Computed values

With PBEsol on HSE06 geometries, we obtain for the Cu–vacancy complex (Cu_Zn–V_Zn) in wurtzite zinc oxide (charge -1, spin 1, about Cs symmetry, nucleus: Zn with 4 O at 1.94 to 1.99 Å, 3.21 Å from the atom with the most spin, mean of 2 alike) (remark: the isotropic part lacks core polarization) an isotropic part of the zinc-67 hyperfine coupling of -4.71 MHz and a ⁶⁷Zn anisotropic hyperfine constant b (A∥ = a + 2b) of -0.70 MHz.